Calculations on Lu2WO6(100)/Si(110), coincidence cell 3 with r2SCAN+rVV10 with HSE06 band edges yield a valence band discontinuity ΔEv (positive if higher in the film) of -3.80 eV and a conduction band discontinuity ΔEc (positive if higher in the film) of -0.171 eV.

With r2SCAN+rVV10 with HSE06 band edges, we obtain for F-43m ZnS(100) on Pbcn Rh2O3(100) a valence band discontinuity ΔEv (positive if higher in the film) of -0.424 eV and a conduction band discontinuity ΔEc (positive if higher in the film) of 0.417 eV.